{"formula": "CrRh2 (001)", "sg": "I4/mmm", "case": "11.0 Å thin film", "xc": "MS-PBEl", "remark": "doubtful: it includes the strain energy of another functional's geometry", "specific surface energy [J/m2]": 2.18}